Formula; System; Theory; Remark; Result
gas-phase silylation Ti(N(CH3)2)2Cl2 + Si2H6 → Ti(N(CH3)2)(SiH3)Cl2 + SiH3N(CH3)2; -; transition-state theory with Eckart tunneling on r2SCAN-D4//ωB97X-D3(BJ); not checked against measurements; "log10 of the rate constant in cm³ molecule⁻¹ s⁻¹ (100 °C, high-pressure limit) -32.1; log10 of the rate constant in cm³ molecule⁻¹ s⁻¹ (200 °C, high-pressure limit) -28.8; log10 of the rate constant in cm³ molecule⁻¹ s⁻¹ (300 °C, high-pressure limit) -26.6; log10 of the rate constant in cm³ molecule⁻¹ s⁻¹ (400 °C, high-pressure limit) -25.0"
gas-phase protolysis Ni(CH2CHCH2)Cp + HBr → Ni(CH2CHCH2)Br + CpH; -; transition-state theory with Eckart tunneling on PBE0-D3(BJ)//ωB97X-D3(BJ); the same calculation in ωB97M-V missed its lab check on rates; "log10 of the rate constant in cm³ molecule⁻¹ s⁻¹ (100 °C, high-pressure limit) -18.4; log10 of the rate constant in cm³ molecule⁻¹ s⁻¹ (200 °C, high-pressure limit) -17.4; log10 of the rate constant in cm³ molecule⁻¹ s⁻¹ (300 °C, high-pressure limit) -16.7; log10 of the rate constant in cm³ molecule⁻¹ s⁻¹ (400 °C, high-pressure limit) -16.2"
formation of GaF2 and GeH3F from GaF3 and GeH3 via gas-phase abstraction; -; transition-state theory with Eckart tunneling on ωB97M-V//ωB97X-D3(BJ); overstated, as the saddle lies below the reactants; "log10 of the rate constant in cm³ molecule⁻¹ s⁻¹ (100 °C, high-pressure limit) -11.7; log10 of the rate constant in cm³ molecule⁻¹ s⁻¹ (200 °C, high-pressure limit) -12.0; log10 of the rate constant in cm³ molecule⁻¹ s⁻¹ (300 °C, high-pressure limit) -12.2; log10 of the rate constant in cm³ molecule⁻¹ s⁻¹ (400 °C, high-pressure limit) -12.3"
gas-phase reaction Ru(C2H5)Cp(CO)2 + Si(OH)(OSiH3)3 → Ru(OSi(OSiH3)3)Cp(CO)2 + C2H6; "second reactant: a molecular model of a lone silanol; surface modeled: silica"; transition-state theory with Eckart tunneling on PBE0-D3(BJ)//ωB97X-D3(BJ); "not checked against measurements; a lower saddle may exist"; "log10 of the rate constant in cm³ molecule⁻¹ s⁻¹ (100 °C, high-pressure limit) -35.3; log10 of the rate constant in cm³ molecule⁻¹ s⁻¹ (200 °C, high-pressure limit) -31.4; log10 of the rate constant in cm³ molecule⁻¹ s⁻¹ (300 °C, high-pressure limit) -28.9; log10 of the rate constant in cm³ molecule⁻¹ s⁻¹ (400 °C, high-pressure limit) -27.2"
exchange reaction TiH3I(g) + SiH4(g) → TiH4(g) + SiH3I(g); -; transition-state theory with Eckart tunneling on PW6B95-D3(BJ)//ωB97X-D3(BJ); not checked against measurements; "log10 of the rate constant in cm³ molecule⁻¹ s⁻¹ (100 °C, high-pressure limit) -27.0; log10 of the rate constant in cm³ molecule⁻¹ s⁻¹ (200 °C, high-pressure limit) -23.2; log10 of the rate constant in cm³ molecule⁻¹ s⁻¹ (300 °C, high-pressure limit) -20.8; log10 of the rate constant in cm³ molecule⁻¹ s⁻¹ (400 °C, high-pressure limit) -19.1"
homogeneous gas-phase protolytic reaction between Al(CH3O)(CH3)Cl and CH3OH producing Al(CH3O)2Cl and CH4; -; transition-state theory with Eckart tunneling on CCSD(T)//ωB97X-D3(BJ); "the same calculation in ωB97M-V missed its lab check on rates; overstated, as the saddle lies below the reactants"; "log10 of the rate constant in cm³ molecule⁻¹ s⁻¹ (100 °C, high-pressure limit) -13.6; log10 of the rate constant in cm³ molecule⁻¹ s⁻¹ (200 °C, high-pressure limit) -13.8; log10 of the rate constant in cm³ molecule⁻¹ s⁻¹ (300 °C, high-pressure limit) -13.9; log10 of the rate constant in cm³ molecule⁻¹ s⁻¹ (400 °C, high-pressure limit) -14.0"
homogeneous gas-phase protolytic reaction between B(CH3)3 and CH3SH producing B(CH3)2(SCH3) and CH4; -; transition-state theory with Eckart tunneling on CCSD(T)//ωB97X-D3(BJ); the same calculation in ωB97M-V missed its lab check on rates; "log10 of the rate constant in cm³ molecule⁻¹ s⁻¹ (100 °C, high-pressure limit) -27.4; log10 of the rate constant in cm³ molecule⁻¹ s⁻¹ (200 °C, high-pressure limit) -24.7; log10 of the rate constant in cm³ molecule⁻¹ s⁻¹ (300 °C, high-pressure limit) -22.9; log10 of the rate constant in cm³ molecule⁻¹ s⁻¹ (400 °C, high-pressure limit) -21.6"
exchange reaction RuOF4(g) + Al(CH3)2Cl(g) → RuOClF3(g) + Al(CH3)2F(g); -; transition-state theory with Eckart tunneling on ωB97M-V//ωB97X-D3(BJ); "not checked against measurements; overstated, as the saddle lies below the reactants"; "log10 of the rate constant in cm³ molecule⁻¹ s⁻¹ (100 °C, high-pressure limit) -10.2; log10 of the rate constant in cm³ molecule⁻¹ s⁻¹ (200 °C, high-pressure limit) -11.1; log10 of the rate constant in cm³ molecule⁻¹ s⁻¹ (300 °C, high-pressure limit) -11.7; log10 of the rate constant in cm³ molecule⁻¹ s⁻¹ (400 °C, high-pressure limit) -12.1"
the gas-phase protolysis Sn(CH3)4 + N2H4 → Sn(NH2NH)(CH3)3 + CH4; -; transition-state theory with Eckart tunneling on PBE0-D3(BJ)//ωB97X-D3(BJ); the same calculation in ωB97M-V missed its lab check on rates; "log10 of the rate constant in cm³ molecule⁻¹ s⁻¹ (100 °C, high-pressure limit) -35.4; log10 of the rate constant in cm³ molecule⁻¹ s⁻¹ (200 °C, high-pressure limit) -30.8; log10 of the rate constant in cm³ molecule⁻¹ s⁻¹ (300 °C, high-pressure limit) -27.7; log10 of the rate constant in cm³ molecule⁻¹ s⁻¹ (400 °C, high-pressure limit) -25.5"
the gas-phase abstraction MoOCl3 + SiCl3 → MoOCl2 + SiCl4; -; transition-state theory with Eckart tunneling on r2SCAN-D4//ωB97X-D3(BJ); "not checked against measurements; overstated, as the saddle lies below the reactants"; "log10 of the rate constant in cm³ molecule⁻¹ s⁻¹ (100 °C, high-pressure limit) -11.0; log10 of the rate constant in cm³ molecule⁻¹ s⁻¹ (200 °C, high-pressure limit) -12.0; log10 of the rate constant in cm³ molecule⁻¹ s⁻¹ (300 °C, high-pressure limit) -12.7; log10 of the rate constant in cm³ molecule⁻¹ s⁻¹ (400 °C, high-pressure limit) -13.2"
gas-phase reaction of Rh(C2H4)2(acac) with Si2H6 to give Rh(C2H4)2(SiH3)2(acac); acac: acetylacetonate; transition-state theory with Eckart tunneling on ωB97M-V//ωB97X-D3(BJ); "this method missed its lab check on rates; may be far slower at low pressure"; "log10 of the rate constant in cm³ molecule⁻¹ s⁻¹ (100 °C, high-pressure limit) -22.7; log10 of the rate constant in cm³ molecule⁻¹ s⁻¹ (200 °C, high-pressure limit) -21.0; log10 of the rate constant in cm³ molecule⁻¹ s⁻¹ (300 °C, high-pressure limit) -19.9; log10 of the rate constant in cm³ molecule⁻¹ s⁻¹ (400 °C, high-pressure limit) -19.1"
the gas-phase ligand exchange Sb(N(CH3)2)3 + Al(CH3)3 → Sb(N(CH3)2)2(CH3) + Al(N(CH3)2)(CH3)2; -; transition-state theory with Eckart tunneling on PBE0-D3(BJ)//ωB97X-D3(BJ); "not checked against measurements; overstated, as the saddle lies below the reactants"; "log10 of the rate constant in cm³ molecule⁻¹ s⁻¹ (100 °C, high-pressure limit) -14.5; log10 of the rate constant in cm³ molecule⁻¹ s⁻¹ (200 °C, high-pressure limit) -14.9; log10 of the rate constant in cm³ molecule⁻¹ s⁻¹ (300 °C, high-pressure limit) -15.0; log10 of the rate constant in cm³ molecule⁻¹ s⁻¹ (400 °C, high-pressure limit) -15.1"
gas-phase abstraction Al(CH3CH(CH3)O)(CH3)2 + Cl → Al(CH3CH(CH3)O)(CH2)(CH3) + HCl; -; transition-state theory with Eckart tunneling on r2SCAN-D4//ωB97X-D3(BJ); "overstated, as the saddle lies below the reactants; the pair may be trapped as a complex"; "log10 of the rate constant in cm³ molecule⁻¹ s⁻¹ (100 °C, high-pressure limit) -9.4; log10 of the rate constant in cm³ molecule⁻¹ s⁻¹ (200 °C, high-pressure limit) -9.3; log10 of the rate constant in cm³ molecule⁻¹ s⁻¹ (300 °C, high-pressure limit) -9.3; log10 of the rate constant in cm³ molecule⁻¹ s⁻¹ (400 °C, high-pressure limit) -9.3"
exchange reaction SiHCl(CH3)2(g) + BH3(g) → SiH2ClCH3(g) + BH2CH3(g); -; transition-state theory with Eckart tunneling on r2SCAN-D4//ωB97X-D3(BJ); not checked against measurements; "log10 of the rate constant in cm³ molecule⁻¹ s⁻¹ (100 °C, high-pressure limit) -19.6; log10 of the rate constant in cm³ molecule⁻¹ s⁻¹ (200 °C, high-pressure limit) -18.5; log10 of the rate constant in cm³ molecule⁻¹ s⁻¹ (300 °C, high-pressure limit) -17.7; log10 of the rate constant in cm³ molecule⁻¹ s⁻¹ (400 °C, high-pressure limit) -17.2"
gas-phase reaction Ir(acac)(cod) + H2O2 → Ir(OOH)(cod) + acacH; Hacac: acetylacetone (enol), acac: acetylacetonate, cod: 1,5-cyclooctadiene; transition-state theory with Eckart tunneling on PW6B95-D3(BJ)//ωB97X-D3(BJ); "the same calculation in ωB97M-V missed its lab check on rates; in ωB97M-V at 300 °C it's limited by the products' separation, so only an upper bound; a species has a lower, rearranged form; a species is a high-lying singlet, not what would really form"; "log10 of the rate constant in cm³ molecule⁻¹ s⁻¹ (100 °C, high-pressure limit) -23.1; log10 of the rate constant in cm³ molecule⁻¹ s⁻¹ (200 °C, high-pressure limit) -20.0; log10 of the rate constant in cm³ molecule⁻¹ s⁻¹ (300 °C, high-pressure limit) -18.7; log10 of the rate constant in cm³ molecule⁻¹ s⁻¹ (400 °C, high-pressure limit) -18.0"
oxidative addition reaction MoBr4 + CH3OH → MoH(CH3O)Br4 in the gas phase; -; transition-state theory with Eckart tunneling on r2SCAN-D4//ωB97X-D3(BJ); "the same calculation in ωB97M-V missed its lab check on rates; spin-contaminated; needs a change of spin, so may be far slower; may be far slower at low pressure"; "log10 of the rate constant in cm³ molecule⁻¹ s⁻¹ (100 °C, singlet path, high-pressure limit) -35.8; log10 of the rate constant in cm³ molecule⁻¹ s⁻¹ (200 °C, singlet path, high-pressure limit) -31.2; log10 of the rate constant in cm³ molecule⁻¹ s⁻¹ (300 °C, singlet path, high-pressure limit) -28.2; log10 of the rate constant in cm³ molecule⁻¹ s⁻¹ (400 °C, singlet path, high-pressure limit) -25.9"
the gas-phase oxidative addition Rh(Me-amd)(CO) + CH4 → RhH(Me-amd)(CH3)(CO); Me-amd: N,N'-dimethylacetamidinate; transition-state theory with Eckart tunneling on r2SCAN-D4//ωB97X-D3(BJ); "the same calculation in ωB97M-V missed its lab check on rates; overstated, as the saddle lies below the reactants; may be far slower at low pressure"; "log10 of the rate constant in cm³ molecule⁻¹ s⁻¹ (100 °C, high-pressure limit) -9.4; log10 of the rate constant in cm³ molecule⁻¹ s⁻¹ (200 °C, high-pressure limit) -9.8; log10 of the rate constant in cm³ molecule⁻¹ s⁻¹ (300 °C, high-pressure limit) -10.3; log10 of the rate constant in cm³ molecule⁻¹ s⁻¹ (400 °C, high-pressure limit) -10.6"
formation of Al(CH2)(CH3)2 and NH3 from Al(CH3)3 and NH2 via gas-phase abstraction; -; transition-state theory with Eckart tunneling on ωB97M-V//ωB97X-D3(BJ); overstated, as the saddle lies below the reactants; "log10 of the rate constant in cm³ molecule⁻¹ s⁻¹ (100 °C, high-pressure limit) -10.0; log10 of the rate constant in cm³ molecule⁻¹ s⁻¹ (200 °C, high-pressure limit) -10.6; log10 of the rate constant in cm³ molecule⁻¹ s⁻¹ (300 °C, high-pressure limit) -11.0; log10 of the rate constant in cm³ molecule⁻¹ s⁻¹ (400 °C, high-pressure limit) -11.2"
gas-phase reaction Si(CH3)3(NHSi(CH3)3) + Si(NH2)(OSiH3)3 → Si(CH3)3(NH2) + Si(CH3)3(NHSi(OSiH3)3); "second reactant: a molecular model of an amino group on oxide; surface modeled: silicon oxynitride"; transition-state theory with Eckart tunneling on ωB97M-V//ωB97X-D3(BJ); not checked against measurements; "log10 of the rate constant in cm³ molecule⁻¹ s⁻¹ (100 °C, high-pressure limit) -34.2; log10 of the rate constant in cm³ molecule⁻¹ s⁻¹ (200 °C, high-pressure limit) -31.2; log10 of the rate constant in cm³ molecule⁻¹ s⁻¹ (300 °C, high-pressure limit) -29.3; log10 of the rate constant in cm³ molecule⁻¹ s⁻¹ (400 °C, high-pressure limit) -27.8"
gas-phase protolysis RuCp2 + PH3 → Ru(PH2)Cp + CpH; -; transition-state theory with Eckart tunneling on r2SCAN-D4//ωB97X-D3(BJ); "the same calculation in ωB97M-V missed its lab check on rates; another path may be far faster"; "log10 of the rate constant in cm³ molecule⁻¹ s⁻¹ (100 °C, high-pressure limit) -38.8; log10 of the rate constant in cm³ molecule⁻¹ s⁻¹ (200 °C, high-pressure limit) -31.9; log10 of the rate constant in cm³ molecule⁻¹ s⁻¹ (300 °C, high-pressure limit) -27.5; log10 of the rate constant in cm³ molecule⁻¹ s⁻¹ (400 °C, high-pressure limit) -24.8"
exchange reaction W(CH3)F5(g) + Al(CH3)3(g) → W(CH3)2F4(g) + Al(CH3)2F(g); -; transition-state theory with Eckart tunneling on PW6B95-D3(BJ)//ωB97X-D3(BJ) (ωB97X-V for some structures); "not checked against measurements; in ωB97M-V at 300 °C it's limited by collisions, so only an upper bound; overstated, as the saddle lies below the reactants"; "log10 of the rate constant in cm³ molecule⁻¹ s⁻¹ (100 °C, high-pressure limit) -9.5; log10 of the rate constant in cm³ molecule⁻¹ s⁻¹ (200 °C, high-pressure limit) -9.5; log10 of the rate constant in cm³ molecule⁻¹ s⁻¹ (300 °C, high-pressure limit) -9.4; log10 of the rate constant in cm³ molecule⁻¹ s⁻¹ (400 °C, high-pressure limit) -9.5"
gas-phase silylation Cu(iPr-amd) + Si2Cl6 → Cu(SiCl3) + SiCl3N(C(CH3)(NCH(CH3)2))(CH(CH3)2); iPr-amd: N,N'-diisopropylacetamidinate; transition-state theory with Eckart tunneling on PW6B95-D3(BJ)//ωB97X-D3(BJ); "not checked against measurements; in ωB97M-V at 300 °C it's limited by collisions, so only an upper bound; overstated, as the saddle lies below the reactants; the pair may be trapped as a complex"; "log10 of the rate constant in cm³ molecule⁻¹ s⁻¹ (100 °C, high-pressure limit) -9.7; log10 of the rate constant in cm³ molecule⁻¹ s⁻¹ (200 °C, high-pressure limit) -9.6; log10 of the rate constant in cm³ molecule⁻¹ s⁻¹ (300 °C, high-pressure limit) -9.6; log10 of the rate constant in cm³ molecule⁻¹ s⁻¹ (400 °C, high-pressure limit) -9.6"
exchange reaction HfH2(CH3O)2(g) + AlH3(g) → HfH3(CH3O)(g) + AlH2(CH3O)(g); -; transition-state theory with Eckart tunneling on r2SCAN-D4//ωB97X-D3(BJ); "not checked against measurements; in ωB97M-V at 300 °C it's limited by the products' separation, so only an upper bound; overstated, as the saddle lies below the reactants; the pair may be trapped as a complex"; "log10 of the rate constant in cm³ molecule⁻¹ s⁻¹ (100 °C, high-pressure limit) -19.0; log10 of the rate constant in cm³ molecule⁻¹ s⁻¹ (200 °C, high-pressure limit) -16.8; log10 of the rate constant in cm³ molecule⁻¹ s⁻¹ (300 °C, high-pressure limit) -15.4; log10 of the rate constant in cm³ molecule⁻¹ s⁻¹ (400 °C, high-pressure limit) -14.4"
homogeneous gas-phase protolytic reaction between SiCl(CH3)3 and PH3 producing CH3SiCl(CH3)PH2 and CH4; -; transition-state theory with Eckart tunneling on r2SCAN-D4//ωB97X-D3(BJ); the same calculation in ωB97M-V missed its lab check on rates; "log10 of the rate constant in cm³ molecule⁻¹ s⁻¹ (100 °C, high-pressure limit) -49.0; log10 of the rate constant in cm³ molecule⁻¹ s⁻¹ (200 °C, high-pressure limit) -41.6; log10 of the rate constant in cm³ molecule⁻¹ s⁻¹ (300 °C, high-pressure limit) -36.7; log10 of the rate constant in cm³ molecule⁻¹ s⁻¹ (400 °C, high-pressure limit) -33.2"